We ran r²SCAN on cleavage through a sheet of Al on Ru sites in the (110) plane of RuAl in Pm-3m (1.99 Al per nm² or 1 per 4 primitive cells of the plane, neutral cell, cut between atomic planes 2.11 Å apart, with Ru and Al outermost on both sides) (remark: not checked against measurements; r2SCAN probably overstates the clean faces' magnetism) and found that its rigid ΔW$_{sep}$ per Al atom (doped minus pure crystal) is -0.79 eV, its maximum traction under rigid separation is 33.4 GPa and its relative change in cohesive strength (peak traction) vs. the pure crystal is -5.6 %.